{"compound": "N8 Ta1 Y3 Zr3", "space_group": "No. 166", "method": "r2SCAN", "plasma frequency [eV]": 4.50, "vF,rms [×10⁵ m/s]": 8.20, "resistivity–mean free path product (ρλ) [×10⁻¹⁶ Ω m²]": 20.0, "lowest Drude plasma frequency [eV]": 4.47, "maximum Drude plasma frequency [eV]": 4.56, "resistivity–mean free path product along the best axis [×10⁻¹⁶ Ω m²]": 19.1}
{"compound": "CsPSeS2", "space_group": "Immm", "method": "HSE06", "calculated Eg^dir [eV]": 2.51, "calculated band gap in the presence of spin-orbit coupling [eV]": 2.48}
{"compound": "Ag1 C1 K1 O3", "space_group": "No. 54", "method": "r²SCAN shifted to the HSE06 gap", "refractive index n (λ → ∞)": 1.81, "electronic dielectric constant": 3.28, "n at 589 nm": 1.85, "long-wavelength birefringence": 0.070, "optical birefringence at 589 nm": 0.070, "constringence": 25}
{"compound": "TaCoAu", "space_group": "Cmcm", "method": "r2SCAN", "magnitude of the Co spin magnetic moment with spin-orbit coupling [Bohr magnetons]": 1.16}